DFT results

AlMgRh₂ (space group #225) by r2SCAN => density 7.75 g/cm³, energy above competing phases -12 meV/atom, cohesive energy 4.94 eV/atom, states at Fermi level 0.27 per eV per atom
HLiPd (space group #98) by r2SCAN => density 5.94 g/cm³, energy above competing phases 22 meV/atom, states at Fermi level 0.12 per eV per atom
BrClO₄Sr (space group #8) by r2SCAN => density 3.73 g/cm³, energy above competing phases 316 meV/atom, cohesive energy 3.09 eV/atom
FeOCl-type ClHfN by r2SCAN+D4 => density 6.45 g/cm³, energy above competing phases 28 meV/atom